First-principles data

r2SCAN with half a core hole predicts that an O atom (neighbours Zn at 1.94 Å (which has 4 O), Ga at 1.95 Å (5 O), Zn at 2.04 Å (4 O), In at 2.17 Å (5 O)) in amorphous InGaZnO4 of low density (5.24 g/cm³) (defect-free, quenched sample 2, 1 eV broadening, energy scale calibrated to ZnO's measured peak) (remark: such values missed their lab check; a learned potential made the glass) has a leading-edge position of the O K-edge XAS at σ_abs = 0.25 Mb of 532.09 eV, an O K-edge XAS intensity-weighted average energy (IWAE, 528–548 eV) of 539.03 eV, a photon energy of the 1st of 2 absorption maxima at the oxygen K edge of 535.2 eV and an absorption peak position E_peak at the O K edge (peak 2 of 2) of 538.2 eV.
DD-PBE0 on HSE06 geometries predicts that the O_i–O_i center in m-hafnium oxide (defect charge -1, electron spin 1/2, point symmetry ~C1) (remark: this charge is never the stable one) has a spin population summed over all Hf atoms of -0.04 electrons and a spin population summed over all O atoms of 1.04 electrons.
HSE06 on r2SCAN geometries predicts that an O atom (bonded to 2 In, 1 Ga and 1 Zn; 2.47 Å from the defect) at an O vacancy (charge 0; the missing O was bonded to 2 In and 2 Zn; nearest metals In at 2.1 Å, Zn at 2.1 Å, Zn at 2.6 Å, In at 3.2 Å and In at 3.5 Å) in amorphous phase of In-Ga-Zn-O with 4:2:3 cation stoichiometry (remark: such values missed their lab check; a learned potential made the glass; it may ionize in a larger cell; includes a lasting rearrangement of the glass) has a ¹⁷O NMR quadrupolar coupling parameter C_Q of 2.44 MHz.
PW6B95-D3(BJ)//ωB97X-D3(BJ) gives the pre-reaction complex of the gas-phase reaction WF6 + SiH(NH2)3 → WHF5 + SiF(NH2)3 (singlet; second reactant: a molecular model of a hydride on nitride; surface modeled: silicon nitride) (remark: not checked against measurements) a H_rel (298 K, separated reactants as zero) of -44.1 kJ/mol.
r2SCAN-D4//ωB97X-D3(BJ) gives the gas-phase dissociative ionization e⁻ + NEtMe → CH3CH2NCH2⁺ + H + 2 e⁻ (parent molecule: ethylmethylaminyl radical) (remark: not checked against measurements) a minimum energy thermochemically required for the reaction at 0 K of 10.23 eV.
ωB97X-D3(BJ) gives the homogeneous gas reaction SiH3N(CH3)2 + SiH2 → CH3N(CH3)SiH2SiH3 (bond insertion) a bond length r(Si–H) (reactant 1, reacting bond) of 1.49 Å, a Mayer bond order of the first reactant's reacting silicon–hydrogen bond of 0.95 and a q_Hirshfeld(Si) in the first reactant of 0.34 e.
rev-vdW-DF2 gives the band of the bend of SiH bonded to three Si (4 modes per cell) at the reacting site before the step SiH3* → SiH* + H2(g) (at two bonded surface atoms (Si-SiH3 and Si-H)) on otherwise H-covered Si(110) (1.3 nm² cell) a harmonic vibrational frequency (intensity-weighted average) of 607 1/cm.
transition-state theory on r2SCAN+rVV10 predicts that the reaction Ru(acac)2(CO)2 → Ru(acac)2(CO)* + CO* (Ru(acac)2(CO)2 = bis(acetylacetonato)dicarbonylruthenium) on bare Ru(0001) (1.57 nm² cell, gas at 10 Pa) (remark: this method missed its lab check on sticking probabilities; the adsorbed molecule has a nearly broken bond) has a log10 of the frequency factor for reaction of the adsorbed molecule in s⁻¹ at 250 °C of 13.6 and a common logarithm of the forward reaction rate coefficient (per second, from the adsorbed state) at 250 °C of 8.8.